Calculated properties

compound  symmetry  system  method  remark  result
HfTiNb2Si4  Pm, no. 6  +1.5% biaxial strain in the (100) plane  DFT (r2SCAN)  -  density of states within about 0.2 eV of the Fermi level 0.479 states/eV per atom; energy relative to the unstrained cell 7.023 meV/atom; mean in-plane stress, positive in tension 4.872 GPa
Co2PtAl2  I4/mmm, no. 139  on the lattice of Co2CuAl2  LAK  -  density of states within about 0.2 eV of the Fermi level 0.387 states/eV per atom; spin polarisation near the Fermi level -19.22 %; largest spin moment on one atom 1.622 μB
Nb4CP3  Pmmm, no. 47  at 20 GPa  DFT (PBE)  -  density of states within about 0.2 eV of the Fermi level 0.513 states/eV per atom
rock-salt AgF  Fm-3m  -  PBE+D4  doubtful  density of states within about 0.2 eV of the Fermi level 0.166 states/eV per atom
SnGe  R-3m, no. 166  +2% biaxial strain in the (0001) plane  DFT (PBEsol)  -  density of states within about 0.2 eV of the Fermi level 0.195 states/eV per atom; mean Fermi velocity 5.010 10⁵ m/s; energy relative to the unstrained cell 6.195 meV/atom; mean in-plane stress, positive in tension 1.732 GPa
BiNb2SbS4  P-3m1  +1% biaxial strain in the (0001) plane  DFT (r2SCAN)  doubtful  density of states within about 0.2 eV of the Fermi level 0.194 states/eV per atom
CoNiC4  R-3m, no. 166  -  DFT (LDA)  -  density of states within about 0.2 eV of the Fermi level 0.542 states/eV per atom
GeSc2S2Te2  R3m, no. 160  at 1.5 GPa  DFT (LDA)  -  density of states within about 0.2 eV of the Fermi level 0.916 states/eV per atom